DFT results

Task: estimate the hybrid DFT (HSE06) result for KCuThSeS₂ (Cmcm).
Answer: magnetic moment per atom 0.00 μ_B/atom

Q: What does r2SCAN+rVV10 give for BaSrNF (R3m)?
A: The magnetic moment per atom is 0.00 μ_B/atom.

Q: What does r2SCAN+U give for iron oxide (Fe₄O₅) (Cmcm)?
A: The magnetic moment per atom is 0.00 μ_B/atom.

Q: What does DFT (r2SCAN) give for Si2C2O (R-3m)?
A: The magnetic moment per atom is 0.00 μ_B/atom.

Task: estimate the r2SCAN+U+rVV10 result for brannerite-type CuV₂O₆ (C2/m).
Answer: magnetic moment per atom 0.00 μ_B/atom

Task: estimate the DFT (r2SCAN) result for indium gallium nitride (In₂GaN₃) (P6₁).
Answer: magnetic moment per atom 0.00 μ_B/atom

Task: estimate the r2SCAN+rVV10 result for mercury bismuth antimonide (Hg₃Bi₄Sb₂) (P1̄).
Answer: magnetic moment per atom 0.00 μ_B/atom

Q: What does DFT (r2SCAN) give for cobalt nickel beryllium silicide (CoNiBeSi) (P4/nmm)?
A: The magnetic moment per atom is 0.18 μ_B/atom.

Task: estimate the DFT (r2SCAN) result for lithium manganese nitride (Li₅Mn₃N₃) (P6̄2m).
Answer: magnetic moment per atom 0.00 μ_B/atom

Task: estimate the DFT (r2SCAN) result for strontium gadolinium osmium oxide (Sr₂GdOsO₆) (C2/m).
Answer: magnetic moment per atom 0.00 μ_B/atom

Q: What does r2SCAN+rVV10 give for rock-salt ScS (Fm-3m)?
A: The magnetic moment per atom is 0.00 μ_B/atom.

Task: estimate the DFT-PBEsol result for SrCoAl4 (Pmma).
Answer: magnetic moment per atom 0.00 μ_B/atom

Task: estimate the DFT (r2SCAN) result for RbHf₂Zr₂TiN₆ (P3̄m1).
Answer: magnetic moment per atom 0.00 μ_B/atom

Q: What does r2SCANh give for La₈Ti₇IrNb₇WO₄₈ (P1)?
A: The magnetic moment per atom is 0.00 μ_B/atom.

Q: What does DFT-PBEsol give for Tl₂Ru₂O₇ pyrochlore (remark: the magnetic order is undecided)?
A: The magnetic moment per atom is 0.00 μ_B/atom.

Task: estimate the DFT (r2SCAN) result for intermetallic Tb₆Mg₂₂Zr (R3m) (remark: 4f moments left out).
Answer: magnetic moment per atom 0.06 μ_B/atom

Task: estimate the r2SCANh result for Ca₂₃HgSb₈(BO₃)₈ (P1).
Answer: magnetic moment per atom 0.00 μ_B/atom

Task: estimate the hybrid DFT (HSE06) result for K4SeS (P4/mmm).
Answer: magnetic moment per atom 0.00 μ_B/atom

Task: estimate the DFT (r2SCAN) result for intermetallic Sc₄Ag₃Ga (P4/mmm).
Answer: magnetic moment per atom 0.00 μ_B/atom

Q: What does r2SCAN+rVV10 give for Ca₃SiO₄(O₂) (C2/c)?
A: The magnetic moment per atom is 0.00 μ_B/atom.

Q: What does DFT (r2SCAN) give for zirconium tin carbide (Zr₉Sn₃C₈) (R3̄m)?
A: The magnetic moment per atom is 0.00 μ_B/atom.

Task: estimate the DFT (r2SCAN) result for RhGeP (P2₁/c).
Answer: magnetic moment per atom 0.00 μ_B/atom

Task: estimate the DFT (r2SCAN) result for Ca15Ge7Si2O32 (P1).
Answer: magnetic moment per atom 0.00 μ_B/atom

Q: What does LAK give for calcium cadmium oxide (Ca₁₃Cd₄O₁₇) (P4/mmm)?
A: The magnetic moment per atom is 0.00 μ_B/atom.